the F-43m InSb (110)/Fddd InOF (011) heterojunction was studied in r2SCAN+rVV10 with HSE06 band edges, where its valence band offset Ev(InSb) − Ev(InOF) equals 3.05 eV.
Within r2SCAN+rVV10, Pm-3m YbIn(111) on Pmmn Cu3Al(100) is found to have a work per unit area to separate the interface into two free surfaces of 2.29 J/m², a shortest interatomic distance across the interface of 2.62 Å and a V_CPD of -0.560 eV.